ordered RuGe0.5Si0.5 (#123) / r2SCAN meta-GGA / density of states within about 0.4 eV of the Fermi energy: 0.169 states/eV per atom
VMo3Te8 (#6) / r2SCAN+rVV10+SOC / density of states within about 0.4 eV of the Fermi energy: 0.365 states/eV per atom
Pt2Pd2GeSi3 (#6), under -1.6% of biaxial strain in the (001) plane (on the ordered crystal's own axes) / DFT (PBE) / density of states within about 0.4 eV of the Fermi energy: 0.285 states/eV per atom
LiB2C4 (#38), neutral B-on-Li antisite, 28-atom cell / WC / density of states within about 0.4 eV of the Fermi energy: 0.113 states/eV per atom